Computed values

With PBEsol, we obtain for the (010) surface of PdNiGe2 in P21/m (3.5 Å film) a surface energy of 1.3 J m⁻².